Simulation summary

GeSi2 (space group C2/m), neutral Si vacancy (site 3 of 4), 72-atom cell, Ge-rich | PBEsol (remark: doubtful) | E_f 2.2 eV
Co2FeAl intermetallic (space group #123) | rVV10 | net magnetization 1.3 μB per atom; vs experiment: Co2FeAl (Fm-3m): saturation moment per atom = 1.38 μB (at 4.2 or 5 K)